DFT results

| Formula | Symmetry | Case | Functional | Remark | Result |
|---|---|---|---|---|---|
| cubic ordered Cs0.5Rb0.5H | Fm-3m | - | r²SCAN+rVV10 | - | formation energy per atom -0.26 eV/atom |
| triclinic BaAg4S3 | P1 | - | r²SCAN+rVV10 | - | mean atomic volume 22.2 Å³ per atom |
| cubic Li2PdSb | Fm-3m | - | r2SCAN | - | crystal density 6.47 g/cm³; decomposition energy ΔEd (compound minus competing phases) 168 meV atom⁻¹; energy of cohesion 2.98 eV/atom; DOS at the Fermi level 0.31 per eV per atom |
| Y2PtO2 | P-3m1 | - | r2SCAN | - | magnetization M 0.00 Bohr magnetons per atom |
| hexagonal GdCuSi | P-6m2 | - | r2SCAN | - | calculated VBM–CBM gap 0.00 eV |
| Co15Ir8B6 | Fm-3m | (111) surface | RPBE | - | energy of nitrogen adsorption with the revised Perdew–Burke–Ernzerhof (RPBE) functional -0.41 eV; energy of oxygen adsorption with the revised Perdew–Burke–Ernzerhof (RPBE) functional -0.19 eV; RPBE adsorption energy difference E_ads(N) − E_ads(O) -0.22 eV |
| LiHf2Te3 | P63/mmc | (0001) surface | r²SCAN+rVV10 | - | γ_surf 0.56 J m-2 |
| pyrochlore Sc2Si2O7 | Fd-3m | - | r2SCAN | - | calculated VBM–CBM gap 4.32 eV |
| AlPO4 with the CAN topology at 440 K and 3 bar | - | single-component SF6 | VASP (PBE-TS) | - | intracrystalline diffusion barrier 1.05 RT |
| SnS, doped with 10^20.2 cm⁻³ Na, grown at 700 °C with anion share 1 | - | - | VASP (PBEsol with hybrid band edges) | in holes, at the solubility limit | log10 of the doping limit in cm⁻³ 20.55 |
| kyanite-type Al2GeO5 | P-1 | - | r2SCAN | - | shallow-donor binding energy in the hydrogenic effective-mass approximation 103.72 meV; hydrogenic donor radius 8.1 angstrom; static dielectric constant for point-charge screening 8.6 |
| LaNiSbO6 | P312 | (2-1-12) surface | r²SCAN+rVV10 | - | depth of the valence band maximum below the vacuum level in semilocal DFT 6.94 eV; χ (semilocal DFT) 5.23 eV |
| Cs5Mo4O13(OH)3 | R3 | - | r2SCAN | - | mean atomic volume 21.5 Å³ per atom |
| Nb2GeSiSb2 | P-4m2 | - | r²SCAN+rVV10 | - | crystal density 7.92 g/cm³; energy of cohesion 5.11 eV/atom; DOS at the Fermi level 0.171 per eV per atom |
| SrBeSi | Imma | - | r2SCAN | - | formation energy per atom -0.16 eV/atom |
| ScNi3H | Pm-3m | - | r2SCAN | - | crystal density 7.20 g/cm³; energy of cohesion 4.41 eV/atom; DOS at the Fermi level 0.095 per eV per atom |
| hexagonal ordered Cs0.5K0.5MgCl3 | P-6m2 | - | r²SCAN+rVV10 | - | EST(h⁺) 1.05 eV; hole polaron level above the VBM 3.00 eV |
| ThRhAs | Pnma | - | PBEsol | - | crystal density 11.22 g/cm³; DOS at the Fermi level 0.21 per eV per atom |
| Si: the Si(001) surface with 2 N and 2 H added, structure bec6ad | - | - | r2SCAN | - | E − E_start -0.24 eV |
| Rb2ZrO2S | Cmcm | ion: Bi3+ | r²SCAN with spin-orbit coupling, ΔSCF scaled to measurement | - | A-band excitation energy of Bi(III) 2.70 eV |
| hexagonal ordered K0.5Li0.5O | P6_3/mmc | - | r2SCAN | - | formation energy per atom -1.31 eV/atom |
| Y2Bi4O9 | C222 | - | r2SCAN | - | crystal density 7.81 g/cm³; decomposition energy ΔEd (compound minus competing phases) 57 meV atom⁻¹; energy of cohesion 4.97 eV/atom |
| B-doped diamond (C) grown at 1700 °C with a dopant concentration of 10^20 cm⁻³ | - | - | HSE (25% exact exchange, 33% in cubic BN) defect energies in mass action | in holes, at the solubility limit | log10 of the doping limit in cm⁻³ 18.43 |
| trigonal Mg3Zn4Ge4TeO18 | P3 | - | PBEsol | - | crystal density 5.69 g/cm³ |